{"formula": "gas-phase reaction MgCp(OEt) → MgCp + OEt", "xc": "ωB97M(2)//PBE0-D3(BJ)", "remark": "not checked against measurements", "bond dissociation enthalpy at 298 K [kJ/mol]": 383.8}
{"formula": "gas-phase reaction BCl2(OH) → BCl2 + OH", "xc": "ωB97M(2)//PBE0-D3(BJ)", "remark": "not checked against measurements", "bond dissociation enthalpy at 298 K [kJ/mol]": 619.2}
{"formula": "gas-phase reaction Ga(NMe2)(OH)2 → Ga(NMe2)(OH) + OH", "xc": "CCSD(T)//PBE0-D3(BJ)", "remark": "not checked against measurements", "bond dissociation enthalpy at 298 K [kJ/mol]": 435.9}
{"formula": "gas-phase reaction YCl3(CO) → YCl3 + CO", "xc": "r2SCAN-D4//PBE0-D3(BJ)", "remark": "not checked against measurements", "bond dissociation enthalpy at 298 K [kJ/mol]": 61.0}
{"formula": "gas-phase reaction TiCpMe3 → TiCpMe2 + Me", "xc": "ωB97M(2)//PBE0-D3(BJ)", "bond dissociation enthalpy at 298 K [kJ/mol]": 241.1}
{"formula": "gas-phase reaction BMe2(SiH3) → BMe2 + SiH3", "xc": "ωB97M(2)//PBE0-D3(BJ)", "remark": "not checked against measurements", "bond dissociation enthalpy at 298 K [kJ/mol]": 353.6}
{"formula": "gas-phase reaction Ti(NMe2)3(OAc) → Ti(NMe2)3 + OAc", "xc": "ωB97M-V//PBE0-D3(BJ)", "remark": "not checked against measurements", "bond dissociation enthalpy at 298 K [kJ/mol]": 475.1, "Gibbs energy of reaction at 298 K and 1 bar [kJ/mol]": 418, "Gibbs energy of reaction at 500 K and 1 bar [kJ/mol]": 377, "Gibbs energy of reaction at 700 K and 1 bar [kJ/mol]": 338}
{"formula": "the gas-phase reaction Ca(acnac)2 → Ca(acnac) + acnac", "case": "acnac: 4-methylamino-3-penten-2-onato", "xc": "ωB97M-V//PBE0-D3(BJ)", "remark": "not checked against measurements", "bond dissociation enthalpy at 298 K [kJ/mol]": 474.2, "Gibbs energy of reaction at 298 K and 1 bar [kJ/mol]": 415, "Gibbs energy of reaction at 500 K and 1 bar [kJ/mol]": 372, "Gibbs energy of reaction at 700 K and 1 bar [kJ/mol]": 330}
{"formula": "gas-phase reaction AlEtCl2 → AlCl2 + Et", "xc": "r2SCAN-D4//PBE0-D3(BJ)", "remark": "not checked against measurements", "bond dissociation enthalpy at 298 K [kJ/mol]": 296.3}
{"formula": "the gas-phase reaction Hf(SiMe3)Cl3 → HfCl3 + SiMe3", "xc": "ωB97M(2)//PBE0-D3(BJ)", "remark": "not checked against measurements", "bond dissociation enthalpy at 298 K [kJ/mol]": 259.4}
{"formula": "gas-phase reaction Te(OiPr)2 → Te(OiPr) + OiPr", "xc": "ωB97M-V//PBE0-D3(BJ)", "remark": "not checked against measurements", "bond dissociation enthalpy at 298 K [kJ/mol]": 239.7, "Gibbs energy of reaction at 298 K and 1 bar [kJ/mol]": 181, "Gibbs energy of reaction at 500 K and 1 bar [kJ/mol]": 138, "Gibbs energy of reaction at 700 K and 1 bar [kJ/mol]": 97}
{"formula": "gas-phase reaction Fe(acnac)3 → Fe(acnac)2 + acnac", "case": "acnac: 4-methylamino-3-penten-2-onato", "xc": "ωB97M(2)//PBE0-D3(BJ)", "remark": "not checked against measurements; the functionals disagree widely; far from the other functionals; a ground state's spin is unsure", "bond dissociation enthalpy at 298 K [kJ/mol]": 262.0}